Within r2SCAN with spin–orbit coupling, AgF6Rh [Fm-3m] is found to have an orbital magnetic moment of silver with spins along [1 −1 −1] of 0.020 Bohr magnetons, an orbital magnetic moment of rhodium with spins along [1 −1 −1] of 0.060 Bohr magnetons, an orbital magnetic moment of fluorine with spins along [1 −1 −1] of 0.005 Bohr magnetons, an orbital magnetic moment of silver with spins along [110] of 0.036 Bohr magnetons, an orbital magnetic moment of rhodium with spins along [110] of 0.153 Bohr magnetons and an orbital magnetic moment of fluorine with spins along [110] of 0.012 Bohr magnetons.

C8H20N4P2S2 [P21/c] was studied in r2SCAN with spin–orbit coupling, where its SOC-induced valence-band spin splitting equals 0.00 meV, its linear-in-k valence-band spin-splitting parameter equals 0.00 eV Å, its CB spin splitting equals 0.00 meV and its CB spin-splitting coefficient α equals 0.00 eV Å.

Within r2SCAN, Au6MgNi [P4/mmm] is found to have an imaginary part of the interband dielectric function at 3 eV of 8.8 and an imaginary part of the interband dielectric function at 5 eV of 5.0.

Within r2SCAN, BaO4SnSr [Cmcm] is found to have an O 2p orbital occupancy per atom of 5.2 and an O 2p-band center vs. VBM (occupied states) of -1.42 eV.

Co4Si [I4/m] was studied in r2SCAN, where its bulk elastic modulus equals 180 GPa.

Within r2SCAN+rVV10, Rb2CeThS4 [P2/m] is found to have a shortest Th–S distance of 2.82 Å, a shortest Ce–S distance of 2.89 Å and a shortest Rb–S distance of 3.28 Å.

CrMnSe3Tl [P21/m] was studied in r2SCAN, where its net magnetic moment μ equals 0.00 μ_B/atom.

Within r2SCAN, InNi4Y [Cmmm] is found to have a ⟨q_Bader⟩(Y) of 1.70 e, a ⟨q_Bader⟩(Ni) of -0.43 e and a ⟨q_Bader⟩(In) of 0.03 e.

Within r2SCAN shifted to the HSE06 gap, CuNaO7P2 [Cc] is found to have a n(589 nm) at 41° from c of 2.27, an index of refraction at 589 nm along a principal axis tilted 15° from a of 2.40 and a nb(589 nm) of 2.47.

GaN3Ti4 [P63/mmc] was studied in r2SCAN, where its bare intraband plasma frequency ħω_p equals 1.71 eV, its lowest plasmon energy ħω_pl equals 13.70 eV, its quasi-static Q_LSPR (−ε1/ε2) at 633 nm equals 0.38, its total solar absorptance of an opaque surface equals 38 %, its VLT (10 nm film) equals 24 % and its hyperbolic bandwidth equals 0.00 eV.

Within r2SCAN, C2CaCs2O6 [R-3m] is found to have an EFG Vzz (Cs) of 8.96 ×10²¹ V/m², an EFG asymmetry parameter η at the Cs site of 0.00, a size of the Cs NMR quadrupolar coupling CQ of 0.743 MHz, a max. NQR freq. (Cs) of 0.159 MHz, an EFG Vzz (Ca) of 2.23 ×10²¹ V/m² and an EFG asymmetry parameter η at the Ca site of 0.00.

B4MnTb [Pbam] was studied in r2SCAN, where its ⟨q_Bader⟩(Tb) equals 1.64 e, its ⟨q_Bader⟩(Mn) equals 0.72 e and its ⟨q_Bader⟩(B) equals -0.59 e.